We ran r2SCAN meta-GGA on U2IrC2 (I4/mmm) and found that its interband contribution to ε_2 at 3 eV is 14 and its interband contribution to ε_2 at 5 eV is 9.6.
When MgNb2C (No. 194) is calculated with r2SCAN meta-GGA, the interband contribution to ε_2 at 3 eV is 11 and the interband contribution to ε_2 at 5 eV is 9.3.
We ran r2SCAN+rVV10 on Ca2PdSb2 (No. 12) and found that its interband contribution to ε_2 at 3 eV is 11 and its interband contribution to ε_2 at 5 eV is 6.9.
We ran r2SCAN meta-GGA on TiCuGaSi (No. 129) and found that its interband contribution to ε_2 at 3 eV is 15 and its interband contribution to ε_2 at 5 eV is 12.
We ran r2SCAN meta-GGA on Rh4ZnGe2 (No. 123) and found that its interband contribution to ε_2 at 3 eV is 11 and its interband contribution to ε_2 at 5 eV is 6.1.
When Sr2Mg3In4 (No. 64) is calculated with r2SCAN meta-GGA, the interband contribution to ε_2 at 0.5 eV is 82, the interband contribution to ε_2 at 0.75 eV is 66, the interband contribution to ε_2 at 1 eV is 43, the interband contribution to ε_2 at 1.25 eV is 36, the interband contribution to ε_2 at 1.5 eV is 27 and the interband contribution to ε_2 at 2 eV is 16.
We ran r2SCAN meta-GGA on Lu3Ir2Ge3 (No. 63) and found that its interband contribution to ε_2 at 3 eV is 14 and its interband contribution to ε_2 at 5 eV is 9.7.
When Sr2InSn2 (No. 128) is calculated with r2SCAN meta-GGA, the interband contribution to ε_2 at 3 eV is 10 and the interband contribution to ε_2 at 5 eV is 4.9.
We ran r2SCAN meta-GGA on La21Mn8Sn7C12 (No. 225) and found that its interband contribution to ε_2 at 3 eV is 9.5 and its interband contribution to ε_2 at 5 eV is 7.6.
We ran r2SCAN+rVV10 on La6ZnSe5 (No. 12) and found that its interband contribution to ε_2 at 0.5 eV is 36, its interband contribution to ε_2 at 0.75 eV is 39, its interband contribution to ε_2 at 1 eV is 32, its interband contribution to ε_2 at 1.25 eV is 15, its interband contribution to ε_2 at 1.5 eV is 7.4 and its interband contribution to ε_2 at 2 eV is 4.7.
We ran r2SCAN meta-GGA on NiCo2S4 (Fd-3m) and found that its interband contribution to ε_2 at 0.5 eV is 51, its interband contribution to ε_2 at 0.75 eV is 15, its interband contribution to ε_2 at 1 eV is 6.4, its interband contribution to ε_2 at 1.25 eV is 8.1, its interband contribution to ε_2 at 1.5 eV is 15 and its interband contribution to ε_2 at 2 eV is 20.
When BaGa4 (No. 139) is calculated with r2SCAN meta-GGA, the interband contribution to ε_2 at 3 eV is 19 and the interband contribution to ε_2 at 5 eV is 5.4.
When RhAl2 (No. 139) is calculated with r2SCAN meta-GGA, the interband contribution to ε_2 at 3 eV is 18 and the interband contribution to ε_2 at 5 eV is 11.
When IrZn2 (No. 63) is calculated with r2SCAN meta-GGA, the interband contribution to ε_2 at 3 eV is 14 and the interband contribution to ε_2 at 5 eV is 11.
We ran r2SCAN meta-GGA on Zr2TiAgN (P4/mmm) and found that its interband contribution to ε_2 at 0.5 eV is 27, its interband contribution to ε_2 at 0.75 eV is 26, its interband contribution to ε_2 at 1 eV is 25, its interband contribution to ε_2 at 1.25 eV is 27, its interband contribution to ε_2 at 1.5 eV is 26 and its interband contribution to ε_2 at 2 eV is 20.
We ran r2SCAN meta-GGA on PdPtCu2 (No. 123) and found that its interband contribution to ε_2 at 3 eV is 12 and its interband contribution to ε_2 at 5 eV is 5.5.